DFT results

When LaZr3N4 (P63/mmc) is calculated with DFT-r2SCAN, the electric field gradient Vzz at La is -28.0 ×10²¹ V/m², the asymmetry parameter of the electric field gradient at La is 0.00, the absolute value of eQV_zz/h at the lanthanum nucleus is 139 MHz and the highest La NQR frequency is 29.8 MHz.
We ran r2SCAN+U on KPuTiO6 (P-31c) and found that its electric field gradient Vzz at K is -1.76 ×10²¹ V/m², its asymmetry parameter of the electric field gradient at K is 0.00, its absolute value of eQV_zz/h at the potassium nucleus is 2.57 MHz, its highest K NQR frequency is 1.28 MHz, its electric field gradient Vzz at Ti is 0.67 ×10²¹ V/m² and its asymmetry parameter of the electric field gradient at Ti is 0.00.
We ran DFT-r2SCAN on TiFeGe (P-62m) and found that its electric field gradient Vzz at Ti is -0.97 ×10²¹ V/m², its asymmetry parameter of the electric field gradient at Ti is 0.67, its absolute value of eQV_zz/h at the titanium nucleus is 5.78 MHz, its highest Ti NQR frequency is 1.18 MHz, its electric field gradient Vzz at Fe is -1.79 ×10²¹ V/m² and its asymmetry parameter of the electric field gradient at Fe is 0.77.
When Y3Ga2Ge3 (I4cm) is calculated with DFT-r2SCAN, the electric field gradient Vzz at Ga is 2.79 ×10²¹ V/m², the asymmetry parameter of the electric field gradient at Ga is 0.32, the absolute value of eQV_zz/h at the gallium nucleus is 11.5 MHz and the highest Ga NQR frequency is 5.87 MHz.
When Zr5Bi (Cmmm) is calculated with DFT-r2SCAN, the electric field gradient Vzz at Bi is 6.17 ×10²¹ V/m², the asymmetry parameter of the electric field gradient at Bi is 0.04, the absolute value of eQV_zz/h at the bismuth nucleus is 63.0 MHz and the highest Bi NQR frequency is 10.5 MHz.
We ran r2SCAN+rVV10 on La3PtSe2 (Immm) and found that its electric field gradient Vzz at Se is -0.74 ×10²¹ V/m² and its asymmetry parameter of the electric field gradient at Se is 0.98.
We ran r2SCAN+rVV10 on SnAsSe4 (C2/m) and found that its electric field gradient Vzz at Sn is 2.76 ×10²¹ V/m², its asymmetry parameter of the electric field gradient at Sn is 0.14, its electric field gradient Vzz at As is 1.44 ×10²¹ V/m², its asymmetry parameter of the electric field gradient at As is 0.17, its absolute value of eQV_zz/h at the arsenic nucleus is 10.8 MHz and its highest As NQR frequency is 5.43 MHz.
We ran r2SCAN+rVV10 on CdBrCl (R3m) and found that its electric field gradient Vzz at Cd is 1.43 ×10²¹ V/m², its asymmetry parameter of the electric field gradient at Cd is 0.00, its electric field gradient Vzz at Br is -1.41 ×10²¹ V/m², its asymmetry parameter of the electric field gradient at Br is 0.00, its absolute value of eQV_zz/h at the bromine nucleus is 10.5 MHz and its highest Br NQR frequency is 5.24 MHz.
When Y3Ni6Ga2 (Im-3m) is calculated with DFT-r2SCAN, the electric field gradient Vzz at Y is 4.92 ×10²¹ V/m², the asymmetry parameter of the electric field gradient at Y is 0.00, the electric field gradient Vzz at Ni is -2.85 ×10²¹ V/m², the asymmetry parameter of the electric field gradient at Ni is 0.01, the absolute value of eQV_zz/h at the nickel nucleus is 11.2 MHz and the highest Ni NQR frequency is 5.58 MHz.
When Ce2Co15Al2 (R-3m) is calculated with DFT-r2SCAN, the electric field gradient Vzz at Al is 0.60 ×10²¹ V/m², the asymmetry parameter of the electric field gradient at Al is 0.00, the absolute value of eQV_zz/h at the aluminum nucleus is 2.11 MHz and the highest Al NQR frequency is 0.634 MHz.
We ran DFT-r2SCAN on SrSiP2 (I-42d) and found that its electric field gradient Vzz at Sr is 5.35 ×10²¹ V/m², its asymmetry parameter of the electric field gradient at Sr is 0.00, its absolute value of eQV_zz/h at the strontium nucleus is 39.4 MHz, its highest Sr NQR frequency is 6.57 MHz, its electric field gradient Vzz at Si is 2.57 ×10²¹ V/m² and its asymmetry parameter of the electric field gradient at Si is 0.00.
We ran DFT-r2SCAN on KLiBiF6 (P-31c) and found that its electric field gradient Vzz at F is 10.9 ×10²¹ V/m² and its asymmetry parameter of the electric field gradient at F is 0.14.